First-principles data

* triclinic CdKFBrCl (P1, No. 1): AM05 (remark: doubtful: it includes the strain energy of another functional's geometry) energy relative to the Pm ordering with 57% unlike pairs -0.278 meV atom⁻¹
* BaSrCuAsO (P-1): DFT (r2SCAN) (remark: doubtful: a label or description may not fit the structure that was computed) energy relative to the Pm ordering with 57% unlike pairs 4.907 meV atom⁻¹